First-principles data

When Ir1 Ni1 Si1 (space group #131) is calculated with MACE-MPA-0 (machine-learned potential), the wavenumber of the lowest-lying optical phonon at the Brillouin zone centre (negative if imaginary) is 108.7 1/cm.